Computed values

| Compound | Case | Method | Result |
|---|---|---|---|
| MoO$_2$(acac)2 on Mo(110) bearing 4.6 O per square nanometre | 1.75 nm² cell, acac: acetylacetonate | rev-vdW-DF2 | length of the longest C-O bond within the adsorbed species 1.45 Å |
| IrCl(CO)$_3$ on Al/Ir-terminated IrAl(110) with 3.9 preadsorbed C$_2$H$_5$ per nm² | slab area 1.02 × 10⁻¹⁴ cm² per cell | rev-vdW-DF2 | length of the longest C-O bond within the adsorbed species 1.20 Å; Ir–Cl bond length in the adsorbate 2.72 Å |